Calculated properties

optB88-vdW//rev-vdW-DF2 gives the reaction Rh(EtCp)(cod)* → Rh(cyclo[CH2CH2CHCHCH2CHCHCH])(EtCp)* + H* on Rh(211) precovered with 7.9 NH per nm² (1.78 nm² cell, cod: 1,5-cyclooctadiene) (remark: the same calculation in rev-vdW-DF2 missed its lab check on clean surfaces' barriers) an energy barrier for the surface reaction from the adsorbed initial state of 1.09 eV.
RPBE//rev-vdW-DF2 predicts that the reaction CH3CH(CH3)OH* → CH3C(CH3)OH* + H* on Ir(111) precovered with 2.9 CH2CHCH2 per nm² (1.03 nm² cell) (remark: the layer rearranges into a higher form than its reference, and a lower one may exist; the reactant is unbound in this method, so this means little) has an energy barrier for the surface reaction from the adsorbed initial state of 1.32 eV.